DFT results

With ωB97M-V/C-PCM//B3LYP-D4, we obtain for the aqueous cleavage of the Ga-N bond of GaCl2(H2O)-NH2 (a cluster model of GaN) by HBr (3 further explicit waters, etchant at 1 mol/L, its parts already together, a path on which the metal first binds the new group) (remark: this method missed its lab check; the change with temperature is unreliable; the metal has fewer neighbors than in many solids, so may react far more easily than its film; the metal may hold too few waters; ωB97M-V's barriers on metals are below measured ones) a lg(k/s⁻¹) per bond from Eyring theory at 80 °C and c(preassociated etchant) = 1 mol/L of 5.1. With r2SCAN-D4/SMD//B3LYP-D4, we obtain for the aqueous cleavage of the Al-O bond of Al(OH)2(H2O)-OSi(OH)3 (a cluster model of a silicate of Al) by two HF (3 further explicit waters, etchant at 1 mol/L, its parts already together, a path on which the metal first binds the new group) (remark: this method missed its lab check; the change with temperature is unreliable; the metal has fewer neighbors than in many solids, so may react far more easily than its film; the metal may hold too few waters; ωB97M-V's barriers on metals are below measured ones; forms with a further bridge, which can be much lower, were left out) a lg(k/s⁻¹) per bond from Eyring theory at 80 °C and c(preassociated etchant) = 1 mol/L of 7.3. With r2SCAN-D4/SMD//B3LYP-D4, we obtain for Si-O bond breaking by acid hydrolysis (H3O⁺, aqueous) in the Si(OSiH3)(OH)F-OSiH3 cluster model of SiO2 (extra explicit waters: 3, etchant: 1 M, mechanism: associative) (remark: this method missed its lab check; the change with temperature is unreliable; probably too high, as the hydronium must stay beside the bond) a log₁₀(k_TST/s⁻¹) per bond (80 °C, [etchant] = 1 M) of -0.4 and a log₁₀(k_TST/s⁻¹) per bond (160 °C, [etchant] = 1 M) of 0.1. Calculations on the aqueous cleavage of the Si-O bond of Si(OSiH3)F2-OSiH3 (a cluster model of SiO2) by NH2OH (by its O) (3 further explicit waters, etchant at 1 mol/L, associative path) with LC-ωPBE-D3(BJ)/SMD//B3LYP-D4 (remark: this method missed its lab check; the change with temperature is unreliable) yield a log₁₀(k_TST/s⁻¹) per bond (80 °C, [etchant] = 1 M) of 4.3. Calculations on the aqueous cleavage of the Si-Br bond of SiH3-Br by F⁻ (3 further explicit waters, etchant at 1 mol/L, associative path) with PBE0-D3(BJ)/SMD//B3LYP-D4 (remark: this method missed its lab check; the change with temperature is unreliable; rough, as its top isn't a saddle) yield a log₁₀(k_TST/s⁻¹) per bond (80 °C, [etchant] = 1 M) of 7.2. Calculations on B-N bond breaking by acid hydrolysis (H3O⁺, aqueous) in the B(OH)2-NHSiH3 cluster model of SiBN (extra explicit waters: 3, etchant: 1 M, mechanism: associative) with PBE0-D3(BJ)/SMD//B3LYP-D4 (remark: this method missed its lab check; the change with temperature is unreliable) yield a log₁₀(k_TST/s⁻¹) per bond (80 °C, [etchant] = 1 M) of 3.4 and a log₁₀(k_TST/s⁻¹) per bond (160 °C, [etchant] = 1 M) of 3.5. Calculations on the aqueous oxidation of the Ge-Ge bond of GeH(SiH3)2-GeH3 (a cluster model of SiGe) by H2O2 (3 further explicit waters, etchant at 1 mol/L, one-step oxidation) with ωB97M-V/C-PCM//B3LYP-D4 (remark: this method missed its lab check; the change with temperature is unreliable; B3LYP-D4 and ωB97M-V disagree, so the saddle may be misplaced; probably too high, as this functional overestimates saddles with a long O-O bond; ωB97M-V's barriers for Ge and SiGe are far above those from measured etch rates) yield a log₁₀(k_TST/s⁻¹) per bond (80 °C, [etchant] = 1 M) of -15.5. Calculations on the aqueous cleavage of the Ge-O bond of Ge(OH)3-OSiH3 (a cluster model of SiGe's oxide) by H2O2 (keeping its O-O bond) (3 further explicit waters, etchant at 1 mol/L, associative path) with PBE0-D3(BJ)/SMD//B3LYP-D4 (remark: this method missed its lab check; the change with temperature is unreliable) yield a log₁₀(k_TST/s⁻¹) per bond (80 °C, [etchant] = 1 M) of 0.7. With PBE0-D3(BJ)/SMD//B3LYP-D4, we obtain for the aqueous-phase reaction of HO2⁻ with the silicon cluster model SiH(SiH3)2-SiH3 that breaks the Si–Si bond but not the O–O bond (extra explicit waters: 3, etchant: 1 M, mechanism: associative) (remark: this method missed its lab check; the change with temperature is unreliable) a log₁₀(k_TST/s⁻¹) per bond (80 °C, [etchant] = 1 M) of -0.9. Calculations on the aqueous cleavage of the Ge-O bond of GeH3-OH by HCl (3 further explicit waters, etchant at 1 mol/L, its parts already together, associative path) with LC-ωPBE-D3(BJ)/SMD//B3LYP-D4 (remark: this method missed its lab check; the change with temperature is unreliable) yield a lg(k/s⁻¹) per bond from Eyring theory at 80 °C and c(preassociated etchant) = 1 mol/L of 7.7. Calculations on the aqueous OH⁻ etch step that breaks the In-N bond of [In(OH)3-NH2]⁻ (model cluster for InN in caustic solution) (hydrolysis in 1 M etchant with 3 extra explicit solvent waters) with PBE0-D3(BJ)/SMD//B3LYP-D4 (remark: this method missed its lab check; the change with temperature is unreliable; continuum solvation is poor at so high a charge; the metal has fewer neighbors than in many solids, so may react far more easily than its film; the metal may hold too few waters; ωB97M-V's barriers on metals are below measured ones) yield a log₁₀(k_TST/s⁻¹) per bond (80 °C, [etchant] = 1 M) of 9.9. Calculations on water attack on SiCl3-Cl with Si–Cl bond rupture in aqueous media (in neat water with 3 additional explicit waters, associative route) with r2SCAN-D4/SMD//B3LYP-D4 (remark: this method missed its lab check; the change with temperature is unreliable) yield a base-10 logarithm of the per-bond Eyring rate (s⁻¹) in neat water at 80 °C of 4.4 and a base-10 logarithm of the per-bond Eyring rate (s⁻¹) in neat water at 160 °C of 4.6. Calculations on aq. Br2 oxidation of InCl2(H2O)-SbH2 (In-Sb bond, InSb cluster model) (microsolvated by 3 additional waters, 1 mol/L etchant, concerted oxidation) with ωB97M-V/C-PCM//B3LYP-D4 (remark: this method missed its lab check; the change with temperature is unreliable; rough, as its top isn't a saddle; B3LYP-D4 and ωB97M-V disagree, so the saddle may be misplaced; the metal has fewer neighbors than in many solids, so may react far more easily than its film; the metal may hold too few waters; ωB97M-V's barriers on metals are below measured ones) yield a log₁₀(k_TST/s⁻¹) per bond (80 °C, [etchant] = 1 M) of 3.0. With r2SCAN-D4/SMD//B3LYP-D4, we obtain for HCl-induced splitting of Si(OSiH3)2(OH)-OSiH3 (SiO2 model cluster) at its Si–O bond under aqueous conditions (direct reaction with 1 M pre-associated etchant without forming an adduct, 3 extra explicit solvent waters) (remark: this method missed its lab check; the change with temperature is unreliable) a lg(k/s⁻¹) per bond from Eyring theory at 80 °C and c(preassociated etchant) = 1 mol/L of -2.7. With r2SCAN-D4/SMD//B3LYP-D4, we obtain for the oxidation of the Si–Si bond in the silicon cluster model Si(OH)3-SiH3 by HO2⁻ in aqueous solution (1 M etchant, +4 explicit H2O, multi-step oxidation) (remark: this method missed its lab check; the change with temperature is unreliable) a log₁₀(k_TST/s⁻¹) per bond (80 °C, [etchant] = 1 M) of 6.7. Calculations on the aqueous cleavage of the Si-N bond of Si(NH2)2(OH)-NHSiH3 (a cluster model of silicon nitride) by NH2OH (by its O) (3 further explicit waters, etchant at 1 mol/L, associative path) with ωB97M-V/C-PCM//B3LYP-D4 (remark: this method missed its lab check; the change with temperature is unreliable; probably overstates the barrier, as another protonated group would leave first; ωB97M-V's Si-N barriers are far below those from measured etch rates) yield a log₁₀(k_TST/s⁻¹) per bond (80 °C, [etchant] = 1 M) of -0.5. With r2SCAN-D4/SMD//B3LYP-D4, we obtain for the aqueous cleavage of the Si-N bond of Si(OH)F2-NHSiH3 (a cluster model of silicon nitride) by H3PO4 (3 further explicit waters, etchant at 1 mol/L, associative path) (remark: this method missed its lab check; the change with temperature is unreliable; ωB97M-V's Si-N barriers are far below those from measured etch rates) a log₁₀(k_TST/s⁻¹) per bond (80 °C, [etchant] = 1 M) of 7.6 and a log₁₀(k_TST/s⁻¹) per bond (160 °C, [etchant] = 1 M) of 6.7. Calculations on the aqueous cleavage of the Si-O bond of Si(CH3)2(OSi(CH3)3)-OSi(CH3)3 by OH⁻ (extra explicit waters: 3, etchant: 1 M, mechanism: associative) with ωB97M-V/C-PCM//B3LYP-D4 (remark: this method missed its lab check; the change with temperature is unreliable) yield a log₁₀(k_TST/s⁻¹) per bond (80 °C, [etchant] = 1 M) of -2.1. Calculations on the aqueous cleavage of the Ge-O bond of GeH2(GeH3)-OH (a cluster model of germanium) by F⁻ (extra explicit waters: 3, etchant: 1 M, mechanism: associative) with r2SCAN-D4/SMD//B3LYP-D4 (remark: this method missed its lab check; the change with temperature is unreliable; rough, as its top isn't a saddle) yield a log₁₀(k_TST/s⁻¹) per bond (80 °C, [etchant] = 1 M) of 0.4. Calculations on the aqueous cleavage of the P-O bond of PO(OH)2-OPO(OH)2 (a cluster model of phosphosilicate glass) by water (helped by H3PO4) (explicit solvation by 3 extra waters, 1 molar etchant, direct channel, not via an adduct) with r2SCAN-D4/SMD//B3LYP-D4 (remark: this method missed its lab check; the change with temperature is unreliable) yield a log₁₀(k_TST/s⁻¹) per bond (80 °C, [etchant] = 1 M) of -3.5 and a log₁₀(k_TST/s⁻¹) per bond (160 °C, [etchant] = 1 M) of -0.3. Calculations on the aqueous cleavage of the Ge-Si bond of Ge(SiH3)(OH)2-SiH3 (a cluster model of SiGe) by water (helped by NH3) (3 further explicit waters, etchant at 1 mol/L, associative path) with PBE0-D3(BJ)/SMD//B3LYP-D4 (remark: this method missed its lab check; the change with temperature is unreliable; ωB97M-V's barriers for Ge and SiGe are far above those from measured etch rates) yield a log₁₀(k_TST/s⁻¹) per bond (80 °C, [etchant] = 1 M) of -4.1. With LC-ωPBE-D3(BJ)/SMD//B3LYP-D4, we obtain for the aqueous cleavage of the Ge-Ge bond of Ge(GeH3)3-GeH3 (a cluster model of germanium) by OH⁻ (3 further explicit waters, etchant at 1 mol/L, direct path with no adduct) (remark: this method missed its lab check; the change with temperature is unreliable; ωB97M-V's barriers for Ge and SiGe are far above those from measured etch rates) a log₁₀(k_TST/s⁻¹) per bond (80 °C, [etchant] = 1 M) of -8.2. Calculations on H3PO4-mediated Ga–N bond scission in aqueous [Ga(OH)3–NH2]⁻ (cluster model for GaN in alkaline media) (1 M etchant, 3 more waters treated explicitly, bond from the metal to the incoming group forms first) with LC-ωPBE-D3(BJ)/SMD//B3LYP-D4 (remark: this method missed its lab check; the change with temperature is unreliable; the metal has fewer neighbors than in many solids, so may react far more easily than its film; the metal may hold too few waters; ωB97M-V's barriers on metals are below measured ones) yield a log₁₀(k_TST/s⁻¹) per bond (80 °C, [etchant] = 1 M) of 7.1 and a log₁₀(k_TST/s⁻¹) per bond (160 °C, [etchant] = 1 M) of 8.1. With PBE0-D3(BJ)/SMD//B3LYP-D4, we obtain for the aqueous cleavage of the Si-O bond of SiF3-OSi(OH)3 (a cluster model of SiO2) by water (helped by ethylenediamine) (3 further explicit waters, etchant at 1 mol/L, associative path) (remark: this method missed its lab check; the change with temperature is unreliable) a log₁₀(k_TST/s⁻¹) per bond (80 °C, [etchant] = 1 M) of 5.9.